Computed values

According to r²SCAN+SOC, CN2NbZr2 (I4mm) has a DOS within ~0.2 eV of E_F of 0.311 states/eV per atom.
According to HSE06 hybrid DFT, CsF4LiRb2 (Imm2) has a computed direct band gap of 6.994 eV, a reciprocal of the direction-averaged inverse hole effective mass of 3.939 m_0, a Voigt–Reuss–Hill shear modulus of 8.39 GPa, an E_Hill of 22.77 GPa, a Poisson's ratio ν_H in the Hill approximation of 0.357 and a longitudinal acoustic velocity (polycrystalline average) of 3.125 km/s.
According to r2SCAN meta-GGA, AsIrTe (Pmn2_1) has a volume of 20.7 A^3/atom.
According to HSE06 hybrid DFT, MgPb2SSnTe3 (Pm) has a volume of 31.1 A^3/atom.